{"compound": "In-Ga-Zn oxide (amorphous, 2:1:2 metal atomic ratio)", "system": "O atom (bonded to 2 In, 1 Ga and 1 Zn at 1.95 to 2.14 Å), non-defective cell, melt-quench realization 4", "method": "r2SCAN with semicore states", "remark": "such values missed their lab check; a learned potential made the glass; the sign means little, as η is near 1", "¹⁷O quadrupolar coupling constant C_Q [MHz]": 1.30}
{"compound": "CH3NH(ads) on RuAl(100) with Al termination", "method": "rev-vdW-DF2", "remark": "this method missed its lab check", "formation energy (gas-phase references: CH4, NH3, H2) [eV]": -0.15}
{"compound": "short-circuited thin-film capacitor of (001)-oriented P4mm BaTiO3 contacted by the SrO planes of two SrRuO3(001) electrodes", "system": "thickness 13 cation planes, terminated by TiO2, SrRuO3 in the cubic perovskite structure strained to match the ferroelectric, abrupt junctions, single-domain state", "method": "r2SCAN+rVV10", "remark": "the same calculation in HSE06 missed its lab check", "E_C − E_F at the interface that the polarisation points away from [eV]": 1.02, "electron injection barrier at the electrode to which the polarization points [eV]": 0.48, "Φ_p (P pointing away from the interface) [eV]": 1.17, "Schottky barrier for holes Φ_Bp (P toward the contact) [eV]": 1.72}
{"compound": "thermal atomic layer deposition of ruthenium on Ru(10-15) with (ethylbenzene)(1,3-butadiene)ruthenium (EBBDRu) as the precursor and NH3 as the co-reactant", "system": "doses: 10 Pa for 2 s then 100 Pa for 10 s, with 5 s purges, PhEt: ethylbenzene", "method": "a mean-field microkinetic model on RPBE//rev-vdW-DF2 (worse than guessing on published processes)", "remark": "this model missed its lab check; every site acts as a step edge in the model; the precursor already loosens a ligand as it lands; the model has no sink for the precursor's carbon, so any that stays limits growth; unlimited, CVD-like growth from an endless supply of gas, with solid C favoured", "net Ru loading per cycle at T = 400 °C [atoms/nm²]": 210}
{"compound": "H* on Rh(111) with 23.5 pre-adsorbed B* per nm²", "system": "supercell area of 1.57 nm²", "method": "RPBE//rev-vdW-DF2", "remark": "the same calculation in rev-vdW-DF2 missed its lab check on clean surfaces; the layer has a lower arrangement that the search missed; the search may have missed a lower arrangement of the layer", "energy of formation from H2(g) [eV]": -0.72}
{"compound": "Si substituting for Al at the coincidence interface of NiAl(110) with bcc Ta(110)", "system": "one impurity atom per 0.70 nm², near-coincidence match of 2:3 surface cells, in-plane rotation 0°, misfit accommodated by straining the tantalum 0.1% and 0.1%", "method": "GGA-PBEsol", "remark": "the same calculation in r2SCAN missed its lab check; an idealized interface, with no sites tried inside the Ta; the conductor would break within itself first", "Rice-Wang strengthening energy per solute atom (positive = strengthening, negative = embrittling), solute remaining on the Ta surface [eV]": 2.01}
{"compound": "the Ir2Si-terminated MnP-type IrSi(101) / 4 atomic planes of hcp Ru(0001) / Ir2Si-terminated MnP-type IrSi(101) junction", "system": "listed from the bottom up, matched at 3:12:3 surface cells, strained by up to 2.8%, close-packed rows parallel, the two leads aligned", "method": "PBEsol + Landauer transport", "remark": "the same calculation in r2SCAN missed its lab check on sharp joins of pure metals; an idealized interface; may not be converged; a lower structure may exist", "RA product [fΩ m²]": 7.73, "mean electron reflection probability [%]": 64.0, "Landauer conductance per unit area [×10¹⁵ S/m²]": 0.08279}
{"compound": "a-InGaZnO4 obtained at a quenching rate of 270 K ps⁻¹", "system": "O atom (bonded to 2 Ga and 2 Zn at 1.86 to 2.21 Å), non-defective cell, melt-quench realization 4", "method": "HSE06 on r2SCAN geometries", "remark": "such values missed their lab check; a learned potential made the glass", "¹⁷O quadrupolar coupling constant C_Q [MHz]": -3.97}
{"compound": "an intermediate of the gas-phase oxidative addition Mo(CO)5 + HI → MoHI(CO)5", "system": "singlet, with both the old and the new bonds", "method": "ωB97X-D3(BJ)", "relative entropy at 298 K and 1 bar (vs. separated reactants) [J/(mol K)]": -130.8, "overall charge on the first reactant's atoms by Hirshfeld (stockholder) partitioning [e]": 0.04}
{"compound": "rutile TiO2 with 1 Ti replaced by Al and 1 by Ta in a supercell of 8 formula units", "system": "(110) film, biaxial strain ε = -2%, minimum-energy configuration among those sampled, Cm space group, ideal rutile coordinates with a ≤ b", "method": "LDA", "remark": "not checked against measurements; for one orientation of the dopants", "unit-cell edge length a [Å]": 4.531, "unit-cell dimension b [Å]": 4.531, "c lattice parameter [Å]": 2.870, "volume per formula unit [Å3]": 29.46, "largest deviation of α, β or γ from 90° [deg]": 1.5}
{"compound": "amorphous In-Ga-Zn oxide (In:Ga:Zn = 2:1:1)", "system": "O atom (neighbours Zn at 1.99 Å (which has 4 O), In at 2.08 Å (5 O), In at 2.08 Å (5 O); 2.75 Å from the defect) at an O vacancy (charge 0; the missing O was bonded to 1 In and 2 Ga; nearest metals Ga at 1.6 Å, Ga at 1.6 Å, In at 2.1 Å, Zn at 3.2 Å and In at 3.2 Å), 1 eV broadening, energy scale calibrated to ZnO's measured peak", "method": "r2SCAN with half a core hole", "remark": "not checked against measurements; a learned potential made the glass", "O K-edge absorption intensity at the top of peak 1 of 3 (as a cross section) [Mb]": 0.73, "σ_peak (O K-edge, 2nd of 3 peaks) [Mb]": 1.06, "O K-edge XANES peak cross-section (peak 3 of 3) [Mb]": 1.03}
{"compound": "dissociative (e,2e) ionization of gas-phase InCl2(AsH3) to AsH3⁺ and neutral InCl2", "method": "B2GP-PLYP-D3(BJ)//ωB97X-D3(BJ)", "remark": "not checked against measurements", "minimum energy thermochemically required for the reaction at 0 K [eV]": 10.07}
{"compound": "the gas-phase dissociative electron attachment e⁻ + RuHCl → RuCl + H⁻", "method": "ωB97M-V//ωB97X-D3(BJ)", "remark": "not checked against measurements; a ground state's spin is unsure", "minimum energy thermochemically required for the reaction at 0 K [eV]": 1.49}
{"compound": "cubic Al3Li", "space_group": "Pm-3m, no. 221", "system": "Al(i) center", "method": "GGA-PBEsol", "remark": "the same calculation in r2SCAN missed its lab check on diffusion in compounds; its lowest form is Al on Li's site plus Li interstitial", "E_m [eV]": 0.39, "sum of defect formation energy and migration barrier, stoichiometric crystal at 300 °C [eV]": 2.56, "E_m relative to the lowest metastable minimum on the path [eV]": 0.00}
{"compound": "NiF3", "space_group": "R-3", "method": "rev-vdW-DF2", "remark": "open d shells are described poorly without a U; only collinear orders in a small cell were searched", "M_tot per f.u. [μB]": 1, "maximum local magnetic moment [μB]": 1.36}
{"compound": "clean W(110) surface", "system": "reaction [C2H5O]* + HfI4 → I* + [C2H5O]HfI3 at a full inhibitor layer of ethanol (bound by EtOH → C2H5O* + ½ H2; 6.7 per nm²), less one molecule per cell,, surface cell area 1.48 nm²", "method": "r2SCAN+rVV10", "remark": "not checked against measurements; a lower path may exist; from a constrained structure, not a true saddle; the reference layer relaxed to a lower form; the top may be a constrained point on the way into the layer", "transition-state level, with the zero of energy at the separated reactants [eV]": 1.05}